Within DFT-r2SCAN, an O atom (bonded to 1 Ga and 3 Zn; 3.23 Å from the defect) at an O vacancy (charge +2; the missing O was bonded to 2 In and 2 Zn; nearest metals In at 2.2 Å, In at 2.4 Å, Zn at 2.7 Å, Zn at 2.9 Å and Zn at 3.1 Å) in amorphous InGaZnO4 quenched at 270 K/ps (remark: such values missed their lab check; a learned potential made the glass) is found to have a ¹⁷O quadrupolar coupling constant C_Q of 2.68 MHz and an electric field gradient asymmetry parameter of 0.68.